Simulation summary

Formula; Space group; Functional; Remark; net spin moment [μB per atom]
MnFeNi4Cu2N2; I4/mmm; optB86b-vdW; not the ground state; 0.67
VTe2; #164; HSE06; -; 0.52